Simulation summary

crystal, symmetry, method, remark, enthalpy of formation [eV atom⁻¹]
VNi₂Si₂, No. 139, DFT-HSE06, doubtful: it includes the strain energy of another functional's geometry, -0.5